{"compound": "wurtzite BeO", "system": "v_O, charge +2, atom: Be with 3 O at 1.54 to 1.55 Å, 2.1 Å from the defect", "method": "r²SCAN ΔSCF", "remark": "such values missed their lab check, which had only other elements; functionals differ on Be's initial-state shifts", "initial-state component of the beryllium 1s XPS chemical shift, referenced to the defect-free host [eV]": 1.57, "final-state relaxation contribution to the Be 1s BE shift from the perfect-lattice value [eV]": 0.24}